Q: What does r²SCAN with HSE06 band edges give for the Dy_{Y} defect in monoclinic Y2O3 (4i site at (0.19, 0, 0.14), under the growth conditions most favorable for the defect) (remark: further charges may be stable)?
A: The ΔHf (EF = E_VBM + Eg/2) is 0.12 eV.

Q: What does r²SCAN with HSE06 band edges give for Mn on Al's site in Al2Se3 (Cc) (site 4a at 0 0.07 0, in the growth that favours it most)?
A: The ΔHf (EF = E_VBM + Eg/2) is -0.01 eV.

Task: estimate the r²SCAN with HSE06 band edges result for W on Y's site in YAG (Y3Al5O12) (Ia-3d) (in the growth that favours it most).
Answer: ΔHf (EF = E_VBM + Eg/2) 1.68 eV

Task: estimate the r²SCAN with HSE06 band edges result for F on O's site in Li3NbO4 (I-43m) (site 24g at 0.12 0.12 0.64, in the growth that favours it most).
Answer: ΔHf (EF = E_VBM + Eg/2) -0.38 eV

Task: estimate the r²SCAN with HSE06 band edges result for the Sb_{W} defect in WSb2O6 (P-1, #2) (2i site at (0.27, 0.77, -0.0), under the growth conditions most favorable for the defect) (remark: further charges may be stable).
Answer: ΔHf (EF = E_VBM + Eg/2) 1.04 eV

Q: What does r²SCAN with HSE06 band edges give for the V_{O} defect in Sc3Ga5O12 (Ia-3d, #230) (growth conditions giving the lowest defect formation energy) (remark: further charges may be stable)?
A: The ΔHf (EF = E_VBM + Eg/2) is 0.03 eV.

Task: estimate the r²SCAN with HSE06 band edges result for the Fe_{Nb} defect in Nb2MoO8 (P1, #1) (1a site, fractional coordinates 0.37, 0.13, 0.26, growth limit where the defect forms most readily).
Answer: ΔHf (EF = E_VBM + Eg/2) 2.41 eV

Task: estimate the r²SCAN with HSE06 band edges result for interstitial Cr in rhombohedral BaTiO3 (R3m) (in the growth that favours it most) (remark: further charges may be stable).
Answer: ΔHf (EF = E_VBM + Eg/2) 1.16 eV

Task: estimate the r²SCAN+rVV10 with HSE06 band edges result for As on Te's site in Te (R-3) (in the growth that favours it most) (remark: further charges may be stable).
Answer: ΔHf (EF = E_VBM + Eg/2) 0.29 eV

Q: What does r²SCAN with HSE06 band edges give for the S_{N} defect in Sr2VN3 (C2/c, #15) (Wyckoff position 8f (0.22, 0.34, 0.37), at the chemical potential limit most favorable to the defect) (remark: further charges may be stable)?
A: The ΔHf (EF = E_VBM + Eg/2) is 1.13 eV.

Q: What does r²SCAN with HSE06 band edges give for the Al_{i} defect in CuAu-I GaAlAs2 (growth conditions giving the lowest defect formation energy) (remark: further charges may be stable)?
A: The ΔHf (EF = E_VBM + Eg/2) is 2.50 eV.

Q: What does r²SCAN with HSE06 band edges give for the Hf_{Lu} defect in Lu4Zr3O12 (P1, #1) (1a site, fractional coordinates 0, 0, 0, growth limit where the defect forms most readily) (remark: further charges may be stable)?
A: The ΔHf (EF = E_VBM + Eg/2) is -1.36 eV.

Q: What does r²SCAN with HSE06 band edges give for the Ba_{i} defect in BaNb2O6 (Pbam, #55) (growth conditions giving the lowest defect formation energy) (remark: further charges may be stable)?
A: The ΔHf (EF = E_VBM + Eg/2) is 0.79 eV.

Task: estimate the r²SCAN with HSE06 band edges result for the Al_{Hf} defect in Ba4Hf3O10 (I4/mmm, #139) (Wyckoff site 4e at 0, 0, 0.14, growth conditions giving the lowest defect formation energy).
Answer: ΔHf (EF = E_VBM + Eg/2) 0.08 eV

Task: estimate the r²SCAN with HSE06 band edges result for Ni on Lu's site in LuBi(BO3)2 (R-3) (in the growth that favours it most).
Answer: ΔHf (EF = E_VBM + Eg/2) -0.05 eV

Task: estimate the r²SCAN with HSE06 band edges result for the Mn_{Ag} defect in fischesserite (Ag3AuSe2) (growth conditions giving the lowest defect formation energy) (remark: further charges may be stable).
Answer: ΔHf (EF = E_VBM + Eg/2) 0.40 eV